compound, space group, case, functional, result
Ba3BrCl5, Amm2, -, TASK, hole effective mass (harmonic mean over directions) 3.068 m_e
osmium tetraoxide, I-42m, at 4 GPa, r2SCAN+D3(BJ), lowest q = 0 optical phonon frequency ν_opt (minus sign if imaginary) 161.4 cm⁻¹